AlPtTh (space group P31m, No. 157) by DFT (r2SCAN) -> lattice constant a 7.303 Å, lattice constant c 4.166 Å
CdGeK2O4 (space group I-4, No. 82) by DFT (r2SCAN) -> lattice constant a 5.927 Å, lattice constant c 7.546 Å
N2SiSnTi4 (space group P-6m2, No. 187) by DFT (r2SCAN) -> lattice constant a 3.048 Å, lattice constant c 13.20 Å
Ir7Ni (space group Fm-3m), Zn substituting for Ni, 1 in 4 by DFT-PBEsol -> lattice constant a 7.613 Å, mean distance from the doped site to its 12 nearest neighbours 2.717 Å, change in volume per atom 0.449 %